Calculated properties

[r2SCAN+rVV10] bare buckled-dimer Si(100), p(2×2) cell, following bromine adsorption to 6.8 × 10¹⁴ cm⁻², removal of one surface atom as SiBr4(g), A = 1.18 nm² per surface cell (remark: not checked against measurements; an upper bound): removal energy at the easiest site found, with any ligands taken from the surface = 6.25 eV
[rev-vdW-DF2//r2SCAN+rVV10] initially bare InP(110), after adsorbing 16.3 F per nm², removal of one surface atom as PF3(g), 1.47 nm² cell (remark: not checked against measurements; a rebuilt layer, which a real surface needn't reach; an upper bound): removal energy at the easiest site found, with any ligands taken from the surface = 0.30 eV
[RPBE//r2SCAN+rVV10] initially clean amorphous InGaZnO4 with 7.7 O atoms per nm² each replaced by 2 F, removal of one surface atom as ZnF2(g), A = 1.16 nm² per surface cell (remark: not checked against measurements; a rebuilt layer, which a real surface needn't reach; an upper bound; one patch of a glass that a learned potential made): removal energy at the easiest site found, with any ligands taken from the surface = 1.72 eV
[RPBE//r2SCAN+rVV10] HBr/AlN(10-10) (3.2 molecules nm⁻² adsorbed on the clean surface), removal of one surface atom as AlBr3(g), A = 0.93 nm² per surface cell (remark: not checked against measurements; an upper bound): removal energy at the easiest site found, with any ligands taken from the surface = 5.72 eV